Calculated properties

Formula  Space group  Method  Remark  Result
AgBSe2  C2/c  r²SCAN + SOC  -  intrinsic Seebeck coefficient at 900 K 63 uV/K
AlCuSeTe  I2_12_12_1  r²SCAN + SOC  The undoped crystal's own electrons and holes change the coefficient by 10 μV/K or more up to 10¹⁸ per cm³ at 900 K, and the second set's often at heavier doping and lower temperature too. Those values hang on the gap, and on giving electrons and holes the same relaxation time. r2SCAN usually makes a gap too narrow. HSE06 gives these bands a gap of 1.70 eV  intrinsic Saa(600 K) -621 uV/K; intrinsic Saa(900 K) -412 uV/K; Sb (undoped, 600 K) -594 uV/K; Sb (undoped, 900 K) -399 uV/K; Seebeck coefficient along c at zero doping and T = 600 K -600 uV/K; Seebeck coefficient along c at zero doping and T = 900 K -419 uV/K
ClRhTe  C2/m  r²SCAN + SOC  The undoped crystal's own electrons and holes change the coefficient by 10 μV/K or more up to 10¹⁸ per cm³ at 600 K and up to 10¹⁹ at 900 K, and the second set's often at heavier doping and lower temperature too. Those values, of which some even have their sign reversed, hang on the gap, and on giving electrons and holes the same relaxation time. r2SCAN usually makes a gap too narrow. HSE06 gives these bands a gap of 1.63 eV  intrinsic thermopower along the most conductive direction at 600 K -181 uV/K; intrinsic thermopower along the most conductive direction at 900 K -172 uV/K; intrinsic thermopower along the second most conductive direction at 600 K -583 uV/K; intrinsic thermopower along the second most conductive direction at 900 K -385 uV/K; intrinsic thermopower along the third most conductive direction at 600 K -462 uV/K; intrinsic thermopower along the third most conductive direction at 900 K -292 uV/K
Cu2MgSnTe4  I-42m  r²SCAN + SOC  The undoped crystal's own electrons and holes change the coefficient by 10 μV/K or more up to 10¹⁹ per cm³ at 600 K and up to 10²⁰ at 900 K, and the second set's often at heavier doping and lower temperature too. Those values, of which some even have their sign reversed, hang on the gap, and on giving electrons and holes the same relaxation time. r2SCAN usually makes a gap too narrow. HSE06 gives these bands a gap of 0.75 eV  intrinsic Seebeck coefficient at 300 K -177 uV/K; intrinsic Seebeck coefficient at 600 K -78 uV/K; intrinsic Seebeck coefficient at 900 K -28 uV/K